{"compound": "TaSBr", "space_group": "F-43m", "method": "r2SCAN", "density [g/cm3]": 7.16, "decomposition energy (negative if stable) [meV per atom]": 32, "cohesion energy [eV/atom]": 5.21}
{"compound": "Ag2ZnMnO4", "space_group": "P2/m", "method": "r2SCAN+U", "mean atomic volume [Å^3/atom]": 12.0}
{"compound": "Dy3Rh7Si4", "space_group": "C2/m", "method": "r2SCAN", "bulk modulus B [GPa]": 174}
{"compound": "LaMgCu2", "space_group": "P63/mmc", "method": "r2SCAN, for the best-conducting or the mean polarisation", "remark": "above a zero of ε1 at 3.95 eV that is too damped to count", "lowest plasmon energy for the electric field along the most conductive direction or averaged over directions [eV]": 11.79}